Simulation summary

r2SCAN+rVV10 run on SnSr2GeTe4 (P2/m, No. 10) finished: electron effective mass along b = 0.19 m_0, electron mass parallel to the a-axis = 0.23 m_0, out-of-plane (⊥ ab) electron effective mass m* = 1.4 m_0
r2SCAN run on Cr8La20C12Te7 (Fm-3m, No. 225) finished: size of the spin moment per chromium atom with spin-orbit interaction included = 0.99 μB
r2SCAN run on ScCaF5 (Immm, No. 71) finished: G = 30.7 GPa, elastic modulus (E) = 81.1 GPa, Poisson ratio = 0.32, calculated density = 2.68 g/cm³, bulk modulus (K) = 72.1 GPa, universal anisotropy index A^U = 7.9
HSE06 run on AuHgBr4 (C2/c, No. 15) finished: max abs(m) in Au atomic spheres = 0.39 μB, max abs(m) in Br atomic spheres = 0.12 μB
r2SCAN run on TlRuS2O8 (C2/m, No. 12) finished: V/N = 14.4 Å³/atom
r2SCAN+U run on V4Ba12O19 (C2/m, No. 12) finished: magnetization M = 0.17 Bohr magnetons per atom
r2SCAN run on NiK2S2 (Immm, No. 71) finished: dNN(Ni–S) = 2.24 Å, dNN(K–S) = 3.23 Å
r2SCAN run on CuTa4B (P4/mcc, No. 124) finished: mean Bader charge on tantalum atoms = 0.64 e, mean Bader charge on copper atoms = -1.03 e, mean Bader charge on boron atoms = -1.54 e